First-principles data

Within r²SCAN, the complex formed by an iron dopant on a gallium site and a magnesium dopant on a gallium site in monoclinic gallium oxide (most favourable atomic arrangement for each defect charge) (remark: the supercell may bias an open shell's anisotropy; not checked against measurements) is found to have a sensitivity of the defect formation energy to biaxial tensile strain in the (001) plane, charge state +1, electron chemical potential at the VBM of 24 meV/% and a dE_f/dε (uniaxial stress ∥ [100], tensile ε > 0, q = +1, E<sub>F</sub> = E<sub>VBM</sub>) of 13 meV/%.

Within HSE06, La on Al's site next to La on Al's site in α-Al2O3 in R-3c (in its lowest form at each charge) (remark: the supercell may bias an open shell's anisotropy; not checked against measurements) is found to have a sensitivity of the defect formation energy to biaxial tensile strain in the (001) plane, charge state +1, electron chemical potential at the VBM of -1064 meV/%, a rate of change of the formation energy with uniaxial-stress tensile strain along [100], q = +1, Fermi energy at the valence band edge, lowest value over orientations of -424 meV/% and a maximum strain derivative of the defect formation energy over orientations, uniaxial tension along [100], charge state +1, Fermi level at the VBM of -341 meV/%.